Crystal; Method; Remark; Result
Nb5Si3/Si(111) Schottky junction, with segregated Sn; r²SCAN with HSE06 band edges; this method failed its lab check; "Schottky barrier to the conduction band 0.44 eV; Schottky barrier to the valence band 0.68 eV"
Pa-3 PdAs2(110)/Fm-3m Ni(110); r²SCAN+rVV10; -; "ideal work of separation (W_sep) 3.31 J/m^2; minimum distance across the interface d_min 2.27 Å; contact potential difference Φ(PdAs2) − Φ(Ni) 0.50 eV"
PdZn/4H-SiC(000-1) Schottky junction; r²SCAN with HSE06 band edges; this method failed its lab check; "Schottky barrier to the conduction band 1.30 eV; Schottky barrier to the valence band 1.84 eV"
Si0.21875Ge0.78125/Si0.34375Ge0.65625 on Si0.34375Ge0.65625(001); HSE06 + SOC; -; "CBO (Si0.34375Ge0.65625 − Si0.21875Ge0.78125) -0.094 eV; VBO (Si0.21875Ge0.78125 − Si0.34375Ge0.65625) 0.126 eV; calculated bandgap of Si0.21875Ge0.78125 0.905 eV; calculated bandgap of Si0.34375Ge0.65625 0.937 eV"
LuSi/InGaP2(110) Schottky junction; r2SCAN meta-GGA; -; interfacial energy per unit area (γ_int) -0.13 J/m^2
Pm-3m LaAlO3(110)/Pnma Sb2S3(101); r²SCAN+rVV10; -; "ideal work of separation (W_sep) 0.65 J/m^2; minimum distance across the interface d_min 2.09 Å; interfacial dipole energy -0.61 eV"
I4/mmm Gd2BiO2(001) on Pnma SrTa2O6(100); r²SCAN+rVV10 with HSE06 band edges; "this method failed a lab check: a barrier's change between two metals on one substrate; 4f levels left out"; "Schottky barrier to the conduction band 0.30 eV; Schottky barrier to the valence band 4.51 eV"
ScPt/GaN(0001) Schottky junction; r2SCAN meta-GGA; -; interfacial energy per unit area (γ_int) 0.85 J/m^2
R-3m Ti5Al2C3(0001)/Pmc21 ScAlN2(010) [wurtzite (10-10)]; r²SCAN+rVV10; this method failed a lab check: work of separation; ideal work of separation (W_sep) 2.32 J/m^2
P-3m1 CaMg2Sb2(0001)/I4/mmm CaO2(001); r²SCAN+rVV10; -; "ideal work of separation (W_sep) 2.31 J/m^2; minimum distance across the interface d_min 1.89 Å; interfacial dipole energy -0.24 eV"
P42/mnm TiO2(110)/F-43m ScPtSb(110); r²SCAN+rVV10 with HSE06 band edges; -; "VBO (TiO2 − ScPtSb) -3.35 eV; CBO (TiO2 − ScPtSb) -0.75 eV"
1L phosphorene/Ca2N interface; r²SCAN+rVV10 with HSE06 band edges; "the sheet didn't stay whole; this method failed a lab check: a barrier's change between two contacts, against spectra"; "Schottky barrier to the conduction band 0.338 eV; Schottky barrier to the valence band 1.179 eV"